Q: What does r2SCAN+rVV10//rev-vdW-DF2 give for RuH2(PF3)3(ads) on Ru(0001) (remark: the same calculation in rev-vdW-DF2 missed its lab check; some starts fell apart, so it may be short-lived)?
A: The energy of formation from Ru(s), HF(g), PH3(g) and H2(g) is -9.72 eV.

Task: estimate the HSE06 (relaxed in HSE06) result for interstitial O in amorphous InGaZnO4 of low density (4.75 g/cm³) (at a site where it rests at charge 0 as a peroxide ion, with O bonded to Ga at 1.84 Å, and O bonded to Zn at 1.90 Å, In at 2.18 Å, Fermi level at the conduction band minimum, against ½O2) (remark: a learned potential made the glass; not checked against measurements, and a related check on crystals missed; one site in one model).
Answer: ΔEf (charge 0) 0.71 eV, ΔEf (charge -1) 0.14 eV and ΔEf (charge -2) -1.21 eV

Task: estimate the r2SCAN+rVV10//rev-vdW-DF2 result for CHC adsorbate on the silicon-terminated (112) face of tetragonal-phase MoSi2 (remark: the same calculation in rev-vdW-DF2 missed its lab check).
Answer: formation energy referenced to gas-phase CH4 and H2 2.71 eV

Task: estimate the rev-vdW-DF2 result for CH2CCHC(CH2)O(ads) on Mo(111) (remark: this method missed its lab check).
Answer: formation energy referenced to gas-phase CH4, H2O and H2 3.11 eV

Q: What does RPBE//rev-vdW-DF2 give for CF2C(O)O(ads) on Rh(211) (remark: the same calculation in rev-vdW-DF2 missed its lab check)?
A: The formation energy relative to H2O(g), CH4(g), HF(g) and H2(g) is 5.18 eV.

Q: What does optB88-vdW//rev-vdW-DF2 give for cyclo-CCCH2CH2CHCHCHCH2/IrAl(110) (Al/Ir termination) (remark: the same calculation in rev-vdW-DF2 missed its lab check)?
A: The formation energy referenced to gas-phase CH4 and H2 is 7.45 eV.

Q: What does r2SCAN+rVV10//rev-vdW-DF2 give for atomic Ir adsorbed on Ir(111) precovered with 7.8 O per nm² (1.03 nm² cell) (remark: the same calculation in rev-vdW-DF2 missed its lab check on clean surfaces)?
A: The E_f vs. bulk Ir is 1.51 eV and the adsorption energy relative to that on the clean surface (positive = destabilized) is -0.43 eV.

Q: What does HSE06 (relaxed in HSE06) give for a single F-for-O substitution in an amorphous oxide with cation composition In:Ga:Zn = 3:2:1 (at an O site originally bonded to Ga at 1.88 Å, Ga at 1.89 Å, In at 2.25 Å, In at 2.29 Å, Fermi level at the conduction band minimum, against ½F2 and ½O2) (remark: a learned potential made the glass; not checked against measurements; one site in one model)?
A: The ΔEf (charge +1) is -0.42 eV.

Q: What does r2SCAN+rVV10//rev-vdW-DF2 give for N(CH3)2 on the Si-terminated (111) surface of C54-phase TiSi2 (remark: the same calculation in rev-vdW-DF2 missed its lab check)?
A: The formation energy referenced to gas-phase CH4, NH3 and H2 is 1.14 eV.

Q: What does RPBE//rev-vdW-DF2 give for BHF(ads) on W(110) (remark: the same calculation in rev-vdW-DF2 missed its lab check)?
A: The formation energy referenced to gas-phase BH3, HF and H2 is -2.81 eV.

Q: What does DFT-HSE06 give for one added water molecule (whole or as two hydroxyls) in amorphous Ga-Zn oxide (Ga:Zn = 1:5) (at a site beside a void where it rests at charge 0 as two hydroxyls, with O bonded to Zn at 2.02 Å, Zn at 2.03 Å, Zn at 2.22 Å, and O bonded to Zn at 1.99 Å, Zn at 2.03 Å, Zn at 2.08 Å, Fermi level at the conduction band minimum, against water vapour) (remark: a learned potential made the glass; not checked against measurements, and a related check on crystals missed; without dispersion; one site in one model; includes a lasting rearrangement of the glass)?
A: The ΔEf (charge 0) is -1.37 eV.

Task: estimate the DFT-r2SCAN result for interstitial O in non-crystalline In-Zn oxide of metal ratio In:Zn = 1:3 (at a site where it rests at charge 0 as a peroxide ion, with O bonded to Zn at 2.12 Å, In at 2.16 Å, and O bonded to Zn at 1.99 Å, Zn at 2.04 Å, Zn at 2.13 Å, Fermi level at the conduction band minimum, against ½O2) (remark: a learned potential made the glass; not checked against measurements, and a related check on crystals missed; a single hole may be bound too weakly; one site in one model).
Answer: ΔEf (charge -1) -0.01 eV

Task: estimate the r2SCAN+rVV10//rev-vdW-DF2 result for Pt(CH3)3Cp adsorbed on Si-terminated PtSi(011) (axes b < a < c) (remark: the same calculation in rev-vdW-DF2 missed its lab check).
Answer: formation energy (against Pt(CH3)3Cp(g)) -1.06 eV and formation energy E_f with respect to solid platinum and gaseous CH4 and H2 9.21 eV

Q: What does HISS give for an intact O2 molecule in the interstitial space of amorphous In–Ga–Zn oxide (In/Ga/Zn = 2/3/1) (at a site beside a void where it rests at charge 0 as a triplet O2 molecule, with O bonded to no metal, and O bonded to no metal, Fermi level at the conduction band minimum, against O2 gas) (remark: a learned potential made the glass; not checked against measurements, and a related check on crystals missed; without dispersion; one site in one model)?
A: The ΔEf (charge 0) is 1.30 eV, the ΔEf (charge -1) is 0.23 eV and the ΔEf (charge -2) is -0.90 eV.

Q: What does RPBE//rev-vdW-DF2 give for atomic P adsorbed on Ni-terminated δ-Ni2Si(100) (axes b < a < c) (remark: the same calculation in rev-vdW-DF2 missed its lab check; the surface itself rearranges)?
A: The formation energy referenced to gas-phase PH3 and H2 is -1.14 eV.

Q: What does RPBE//rev-vdW-DF2 give for CH3C(CH)CH2/ε-TaN(10-11) (N-terminated surface) (remark: the same calculation in rev-vdW-DF2 missed its lab check)?
A: The formation energy referenced to gas-phase CH4 and H2 is 3.59 eV.

Task: estimate the DFT-r2SCAN result for a single N-for-O substitution in an amorphous oxide with cation composition In:Ga:Zn = 2:1:1 (at an O site originally bonded to Ga at 1.83 Å, Ga at 1.84 Å, Zn at 2.03 Å, Fermi level at the conduction band minimum, against ½N2 and ½O2) (remark: a learned potential made the glass; not checked against measurements, and a related check on crystals missed; a single hole may be bound too weakly; one site in one model).
Answer: ΔEf (charge 0) 4.62 eV

Task: estimate the RPBE on r2SCAN geometries result for a vacancy of Zr in amorphous Cu50Zr50 (mean over sites) (remark: not checked against measurements; a learned potential made the glass; only 1 site gave a value; sites were chosen for an easy hop of the host's atom).
Answer: E_f (vs. bulk Zr) 2.01 eV

Task: estimate the DFT-r2SCAN result for O_i defect in amorphous In-Ga-Zn oxide, cation ratio In:Ga:Zn = 3:1:2 (at a site where it rests at charge 0 as a peroxide ion, with O bonded to Ga at 1.95 Å, Zn at 2.38 Å, and O bonded to Zn at 1.98 Å, In at 2.40 Å, In at 2.50 Å, Fermi level at the conduction band minimum, against ½O2) (remark: a learned potential made the glass; not checked against measurements, and a related check on crystals missed; a single hole may be bound too weakly; one site in one model; includes a lasting rearrangement of the glass).
Answer: ΔEf (charge -1) 0.04 eV

Q: What does optB88-vdW//rev-vdW-DF2 give for CH3CH2CH2(ads) on NbSi2(10-12) with Si termination (remark: the same calculation in rev-vdW-DF2 missed its lab check)?
A: The formation energy referenced to gas-phase CH4 and H2 is 1.07 eV.

Task: estimate the DFT-HSE06 result for O_i near the SiO2/Si3N4 interface (5.5 Å into the amorphous SiO2 from interface 1, bonded to 2 Si at charge 0, bonded to 2 Si at charge -2, Fermi level at the VBM of amorphous Si3N4, against O2 molecules) (remark: one site in one model; not checked against measurements).
Answer: ΔEf, charge state -1 2.82 eV

Q: What does DFT-HSE06 give for interstitial F in non-crystalline In-Ga oxide of metal ratio In:Ga = 3:1 (at a site where it rests at charge -1 as a fluoride ion, with F bonded to In at 2.09 Å, In at 2.34 Å, In at 2.37 Å, Fermi level at the conduction band minimum, against ½F2) (remark: a learned potential made the glass; not checked against measurements; one site in one model; includes a lasting rearrangement of the glass)?
A: The ΔEf (charge -1) is -2.86 eV.

Task: estimate the DFT-HSE06 result for a molecule of O2 occupying an interstice in an amorphous oxide of In and Zn in the atomic ratio 1:1 (mean over sites beside voids, Fermi level at the conduction band minimum, against O2 gas) (remark: a learned potential made the glass; not checked against measurements, and a related check on crystals missed; without dispersion).
Answer: ΔEf (charge 0) 1.62 eV, ΔEf (charge -1) 0.98 eV and ΔEf (charge -2) 0.69 eV

Q: What does DFT-r2SCAN give for F_i defect in amorphous In-Ga-Zn oxide, cation ratio In:Ga:Zn = 2:1:2 (at a site where it rests at charge -1 as a fluoride ion, with F bonded to Zn at 2.18 Å, In at 2.30 Å, In at 2.45 Å, Fermi level at the conduction band minimum, against ½F2) (remark: a learned potential made the glass; not checked against measurements; one site in one model)?
A: The ΔEf (charge -1) is -3.05 eV.